At the DFT-r2SCAN level, Pd8In2S (P4/mmm) shows an electrons per atom (filled shells, S 3p) of 4.4 and a band centre from the Fermi level (filled shells, S 3p) of -6.01 eV.

At the DFT-r2SCAN level, Ca2FeRh2 (Immm) shows an electrons per atom (filled shells, Fe 3d) of 6.5, a band centre from the Fermi level (filled shells, Fe 3d) of -3.09 eV, an electrons per atom (filled shells, Rh 4d) of 8.8 and a band centre from the Fermi level (filled shells, Rh 4d) of -2.13 eV.

At the r2SCAN+rVV10 level, AgInSeS (I212121) shows an electrons per atom (filled shells, Ag 4d) of 9.8, a band centre from the valence band top (filled shells, Ag 4d) of -3.11 eV, an electrons per atom (filled shells, In 5s) of 1.0, a band centre from the valence band top (filled shells, In 5s) of -6.55 eV, an electrons per atom (filled shells, In 5p) of 1.5 and an electrons per atom (filled shells, Se 4p) of 4.7.

At the DFT-r2SCAN level, Mg₂BiSe (R3̄m) shows an electrons per atom (filled shells, Bi 6s) of 1.9, a band centre from the Fermi level (filled shells, Bi 6s) of -11.05 eV, an electrons per atom (filled shells, Bi 6p) of 4.3, a band centre from the Fermi level (filled shells, Bi 6p) of -2.53 eV, an electrons per atom (filled shells, Se 4p) of 5.4 and a band centre from the Fermi level (filled shells, Se 4p) of -4.31 eV.